Relaxed structures from a DFT study of the reaction HfCl3* → HfCl2* + Cl* (further dissociation; following HfCl4 → HfCl3* + Cl*; the grafted Hf is bonded to three O of the surface) on bare α-Al2O3(0001)

They can include metastable forms and reference structures, such as a clean host or a free molecule. Learned potentials proposed many of the starting structures, and made any amorphous part.

A slab (Al56Cl4HfO84), relaxed in r2SCAN+rVV10 with the first 35 atoms held:
145
Lattice="12.5758 0 0 -6.2879 10.891 0 0 0 22.5" pbc="T T F"
Al 0.001 0 6
Al 8.085 1.556 6
Al 3.594 3.112 6
Al -0.897 4.668 6
Al 7.187 6.224 6
Al 2.696 7.78 6
Al -1.796 9.335 6
O 11.002 0.59 6.137
O 1.299 1.069 6.137
O 3.871 1.453 6.137
O 6.511 2.146 6.137
O 9.383 2.625 6.137
O -0.621 3.009 6.137
O 2.019 3.702 6.137
O 4.892 4.181 6.137
O 7.464 4.565 6.137
O -2.472 5.258 6.137
O 0.401 5.737 6.137
O 2.972 6.121 6.137
O 5.612 6.814 6.137
O -4.091 7.293 6.137
O -1.519 7.677 6.137
O 1.121 8.369 6.137
O 3.994 8.848 6.137
O 6.565 9.233 6.137
O -3.37 9.925 6.137
O -0.498 10.404 6.137
O 2.074 10.788 6.137
Al 5.39 1.038 7.002
Al 0.899 2.594 7.002
Al 8.984 4.149 7.002
Al 4.492 5.705 7.002
Al 0.001 7.261 7.002
Al -4.49 8.817 7.002
Al 3.594 10.373 7.002
Al 2.702 0.517 7.284
Al 10.789 2.083 7.279
Al 6.282 3.638 7.281
Al 1.793 5.187 7.286
Al -2.692 6.743 7.291
Al 5.394 8.291 7.288
Al 0.888 9.846 7.279
O 4.288 0.059 8.285
O 6.805 0.559 8.282
O 9.589 0.932 8.28
O -0.234 1.589 8.303
O 2.289 2.11 8.278
O 5.104 2.488 8.281
O 7.865 3.188 8.268
O 10.379 3.665 8.281
O 0.605 4.029 8.268
O 3.377 4.736 8.278
O 5.89 5.237 8.282
O 8.688 5.599 8.288
O -1.114 6.285 8.27
O 1.401 6.778 8.268
O 4.2 7.18 8.3
O 6.968 7.846 8.285
O -3.094 8.339 8.28
O -0.284 8.718 8.273
O 2.49 9.401 8.284
O 4.998 9.916 8.299
O -4.76 10.265 8.273
Al 8.075 1.592 9.093
Al 3.583 3.114 9.172
Al -0.894 4.673 9.177
Al 7.181 6.229 9.187
Al 2.662 7.758 9.193
Al -1.789 9.322 9.187
Al -6.227 10.861 9.175
Al 3.582 10.37 9.494
Al 5.365 1.027 9.611
Al 0.897 2.597 9.593
Al 8.995 4.182 9.615
Al 4.484 5.718 9.597
Al -0.015 7.246 9.627
Al -4.467 8.798 9.607
O 0.22 5.609 10.44
O 1.314 8.254 10.429
O 8.393 0.082 10.538
O 1.068 0.962 10.488
O 3.851 1.665 10.452
O 6.699 2.047 10.452
O 9.195 2.512 10.459
O -0.618 3.206 10.458
O 2.188 3.592 10.474
O 4.701 4.089 10.462
O 7.463 4.741 10.497
O -2.281 5.159 10.457
O 2.985 6.355 10.479
O 5.792 6.698 10.492
O 8.304 7.176 10.486
O -1.526 7.905 10.451
O 6.581 9.451 10.468
O -3.186 9.823 10.479
O -0.648 10.319 10.492
O 11.004 0.448 10.638
O 3.817 8.857 10.556
Al 2.724 0.505 11.486
Al 10.806 2.16 11.461
Al 6.245 3.639 11.454
Al 1.764 5.214 11.503
Al -2.656 6.741 11.509
Al 5.424 8.276 11.528
Al 0.868 9.745 11.471
Al 8.051 1.592 11.578
Al 3.578 3.106 11.741
Al -0.9 4.726 11.769
Al 7.222 6.193 11.775
Al 2.643 7.753 11.832
Al -1.763 9.32 11.788
Al -6.263 10.878 11.815
Al 3.645 10.322 12.092
O -0.425 1.537 12.628
O 2.465 1.996 12.625
O 5.123 2.665 12.555
O -2.05 3.574 12.577
O 0.608 4.237 12.617
O 3.196 4.632 12.616
O 6.076 5.082 12.637
O 8.723 5.771 12.638
O -1.261 6.24 12.594
O 1.495 6.677 12.603
O 4.212 7.34 12.622
O 6.816 7.722 12.643
O -2.916 8.23 12.63
O -0.253 8.885 12.609
O 2.295 9.355 12.574
O 5.184 9.766 12.618
O -4.742 10.465 12.646
O -2.163 10.87 12.618
O 9.488 1.075 12.726
O 6.98 0.57 12.757
Al 0.891 2.593 12.817
O 7.781 2.985 12.751
Al 4.497 5.689 12.822
Al -4.479 8.806 12.855
Al 5.307 1.072 13.155
Al 9.033 4.185 13.157
Al -0.015 7.267 13.294
Hf 8.192 1.337 14.276
Cl 5.86 1.327 15.331
Cl 8.987 3.492 15.337
Cl -0.055 7.28 15.422
Cl 2.897 10.799 15.795

A slab (Al56Cl4HfO84), relaxed in r2SCAN+rVV10 with the first 35 atoms held:
145
Lattice="12.5758 0 0 -6.2879 10.891 0 0 0 22.5" pbc="T T F"
Al 0.001 0 6
Al 8.085 1.556 6
Al 3.594 3.112 6
Al -0.897 4.668 6
Al 7.187 6.224 6
Al 2.696 7.78 6
Al -1.796 9.335 6
O 11.002 0.59 6.137
O 1.299 1.069 6.137
O 3.871 1.453 6.137
O 6.511 2.146 6.137
O 9.383 2.625 6.137
O -0.621 3.009 6.137
O 2.019 3.702 6.137
O 4.892 4.181 6.137
O 7.464 4.565 6.137
O -2.472 5.258 6.137
O 0.401 5.737 6.137
O 2.972 6.121 6.137
O 5.612 6.814 6.137
O -4.091 7.293 6.137
O -1.519 7.677 6.137
O 1.121 8.369 6.137
O 3.994 8.848 6.137
O 6.565 9.233 6.137
O -3.37 9.925 6.137
O -0.498 10.404 6.137
O 2.074 10.788 6.137
Al 5.39 1.038 7.002
Al 0.899 2.594 7.002
Al 8.984 4.149 7.002
Al 4.492 5.705 7.002
Al 0.001 7.261 7.002
Al -4.49 8.817 7.002
Al 3.594 10.373 7.002
Al 2.701 0.518 7.285
Al 10.79 2.087 7.278
Al 6.281 3.64 7.282
Al 1.793 5.185 7.29
Al -2.693 6.74 7.295
Al 5.396 8.288 7.289
Al 0.885 9.848 7.273
O 4.283 0.059 8.279
O 6.811 0.552 8.269
O 9.58 0.93 8.265
O -0.233 1.589 8.303
O 2.29 2.113 8.281
O 5.099 2.49 8.275
O 7.865 3.195 8.26
O 10.384 3.668 8.28
O 0.607 4.032 8.271
O 3.376 4.743 8.286
O 5.883 5.243 8.283
O 8.693 5.605 8.288
O -1.111 6.286 8.276
O 1.398 6.78 8.281
O 4.198 7.19 8.31
O 6.972 7.842 8.294
O -3.093 8.336 8.285
O -0.277 8.713 8.28
O 2.49 9.39 8.284
O 4.996 9.908 8.3
O -4.762 10.263 8.274
Al 8.064 1.604 9.094
Al 3.586 3.12 9.182
Al -0.892 4.674 9.185
Al 7.182 6.222 9.204
Al 2.658 7.748 9.194
Al -1.792 9.322 9.186
Al -6.226 10.862 9.182
Al 3.575 10.381 9.444
Al 5.361 1.034 9.599
Al 0.905 2.597 9.596
Al 8.993 4.183 9.622
Al 4.493 5.718 9.61
Al -0.019 7.249 9.638
Al -4.463 8.788 9.617
O 6.701 2.02 10.408
O 9.212 2.493 10.426
O -0.666 10.309 10.45
O 8.428 0.055 10.535
O 1.08 0.957 10.489
O 3.854 1.667 10.454
O -0.608 3.208 10.461
O 2.19 3.598 10.481
O 4.706 4.085 10.476
O 7.452 4.775 10.464
O -2.276 5.154 10.468
O 0.225 5.619 10.454
O 2.99 6.377 10.495
O 5.784 6.715 10.506
O 8.314 7.174 10.521
O -1.523 7.9 10.466
O 1.334 8.28 10.47
O 6.588 9.444 10.476
O -3.186 9.814 10.486
O 11.025 0.446 10.589
O 3.793 8.896 10.61
Al 0.833 9.806 11.411
Al 2.742 0.507 11.491
Al 10.811 2.158 11.453
Al 6.269 3.634 11.482
Al 1.763 5.222 11.513
Al -2.661 6.71 11.547
Al 8.051 1.628 11.597
Al 5.455 8.268 11.558
Al 3.589 3.107 11.759
Al -0.911 4.715 11.788
Al 7.245 6.165 11.811
Al -1.766 9.307 11.786
Al -6.226 10.876 11.821
Al 2.643 7.783 11.857
Al 3.701 10.333 11.909
O 7.693 3.075 12.528
O 6.955 0.499 12.597
O -0.415 1.531 12.611
O 2.461 1.996 12.626
O 5.115 2.649 12.595
O 10.522 3.552 12.579
O 0.608 4.247 12.629
O 3.189 4.643 12.621
O 6.05 5.104 12.642
O -1.248 6.237 12.613
O 1.507 6.706 12.627
O 4.202 7.371 12.648
O -0.223 8.9 12.592
O 5.188 9.782 12.599
O -2.145 10.867 12.605
O 9.503 1.026 12.676
O 8.736 5.687 12.687
O 6.834 7.711 12.671
O -2.898 8.213 12.657
O 2.329 9.487 12.713
O -4.72 10.455 12.658
Al 0.89 2.598 12.817
Al 4.482 5.71 12.83
Al -4.46 8.797 12.875
Al 5.347 1.049 13.159
Al 8.979 4.035 13.177
Al -0.019 7.28 13.293
Hf 8.337 0.276 14.165
Cl 8.929 2.676 15.144
Cl 6.051 0.72 15.28
Cl -0.003 7.433 15.415
Cl 3.059 9.951 15.852

A slab (Al56Cl4HfO84), relaxed in r2SCAN+rVV10 with the first 35 atoms held:
145
Lattice="12.5758 0 0 -6.2879 10.891 0 0 0 22.5" pbc="T T F"
Al 0.001 0 6
Al 8.085 1.556 6
Al 3.594 3.112 6
Al -0.897 4.668 6
Al 7.187 6.224 6
Al 2.696 7.78 6
Al -1.796 9.335 6
O 11.002 0.59 6.137
O 1.299 1.069 6.137
O 3.871 1.453 6.137
O 6.511 2.146 6.137
O 9.383 2.625 6.137
O -0.621 3.009 6.137
O 2.019 3.702 6.137
O 4.892 4.181 6.137
O 7.464 4.565 6.137
O -2.472 5.258 6.137
O 0.401 5.737 6.137
O 2.972 6.121 6.137
O 5.612 6.814 6.137
O -4.091 7.293 6.137
O -1.519 7.677 6.137
O 1.121 8.369 6.137
O 3.994 8.848 6.137
O 6.565 9.233 6.137
O -3.37 9.925 6.137
O -0.498 10.404 6.137
O 2.074 10.788 6.137
Al 5.39 1.038 7.002
Al 0.899 2.594 7.002
Al 8.984 4.149 7.002
Al 4.492 5.705 7.002
Al 0.001 7.261 7.002
Al -4.49 8.817 7.002
Al 3.594 10.373 7.002
Al 2.701 0.52 7.285
Al 10.789 2.086 7.277
Al 6.279 3.642 7.283
Al 1.799 5.182 7.29
Al -2.697 6.74 7.294
Al 5.396 8.285 7.291
Al 0.887 9.85 7.271
O 4.285 0.055 8.28
O 6.809 0.546 8.268
O 9.58 0.929 8.264
O -0.234 1.591 8.306
O 2.289 2.115 8.279
O 5.1 2.481 8.267
O 7.868 3.192 8.257
O 10.384 3.669 8.279
O 0.601 4.039 8.277
O 3.371 4.743 8.279
O 5.886 5.242 8.275
O 8.696 5.605 8.287
O -1.111 6.288 8.284
O 1.388 6.785 8.282
O 4.197 7.193 8.303
O 6.982 7.848 8.286
O -3.082 8.334 8.292
O -0.28 8.711 8.288
O 2.484 9.388 8.29
O 4.995 9.91 8.3
O -4.757 10.264 8.276
Al 8.06 1.601 9.091
Al 3.593 3.124 9.181
Al -0.899 4.672 9.182
Al 7.177 6.223 9.204
Al 2.663 7.745 9.193
Al -1.791 9.328 9.184
Al -6.224 10.859 9.185
Al 3.577 10.38 9.445
Al 5.359 1.042 9.602
Al 0.908 2.596 9.595
Al 8.983 4.181 9.619
Al 4.5 5.718 9.65
Al -0.013 7.248 9.603
Al -4.47 8.788 9.617
O 6.702 2.018 10.404
O 9.213 2.495 10.426
O 4.706 4.061 10.437
O 8.424 0.063 10.525
O 1.081 0.96 10.488
O 3.852 1.663 10.451
O -0.613 3.213 10.466
O 2.184 3.599 10.472
O 7.456 4.773 10.46
O -2.276 5.153 10.47
O 0.224 5.645 10.495
O 2.969 6.39 10.467
O 5.812 6.732 10.47
O 8.322 7.179 10.517
O -1.494 7.884 10.512
O 1.308 8.269 10.502
O 6.591 9.448 10.479
O -3.178 9.812 10.489
O -0.665 10.304 10.463
O 11.025 0.443 10.591
O 3.787 8.894 10.605
Al 0.86 9.828 11.409
Al 2.74 0.534 11.49
Al 10.804 2.142 11.459
Al 6.245 3.668 11.499
Al 1.827 5.195 11.509
Al -2.715 6.697 11.531
Al 8.044 1.641 11.587
Al 5.452 8.228 11.589
Al 3.606 3.148 11.769
Al -0.915 4.672 11.772
Al 7.192 6.154 11.82
Al -1.795 9.342 11.774
Al -6.224 10.866 11.821
Al 2.722 7.756 11.856
Al 3.706 10.321 11.914
O 7.683 3.068 12.541
O 6.956 0.501 12.605
O -0.405 1.534 12.609
O 2.471 2.013 12.621
O 5.118 2.651 12.587
O 10.509 3.543 12.583
O 0.609 4.254 12.63
O 3.229 4.685 12.573
O 5.998 5.113 12.597
O 4.238 7.309 12.618
O -0.244 8.946 12.644
O 5.191 9.775 12.603
O -2.149 10.879 12.615
O 9.51 1.029 12.662
O 8.717 5.688 12.676
O -1.302 6.182 12.657
O 1.557 6.702 12.666
O 6.849 7.713 12.674
O -2.888 8.213 12.661
O 2.323 9.483 12.694
O -4.711 10.46 12.656
Al 0.901 2.604 12.824
Al -0.023 7.267 12.813
Al -4.456 8.8 12.872
Al 5.342 1.067 13.163
Al 8.961 4.041 13.166
Al 4.487 5.689 13.292
Hf 8.335 0.335 14.165
Cl 8.962 2.661 15.157
Cl 6.044 0.761 15.283
Cl 4.477 5.636 15.418
Cl 2.885 9.862 15.833
